MACE-MPA-0 (machine-learned potential) gives silver indium oxide (AgInO2) in P4/mmm (remark: doubtful: it includes the strain energy of another functional's geometry) an E_f of -0.66 eV atom⁻¹.

DFT-PBE predicts that Hf5Li in P-62m has an E_f of 0.19 eV atom⁻¹.